DFT results

Compound	Space group	Method	Result
VZr2SrN5	P2_1/c	r2SCAN	ΔH_f -1.57 eV per atom
SnHf2O6	P2_1/c	r²SCAN+rVV10	cell volume per atom 11.6 Å³ per atom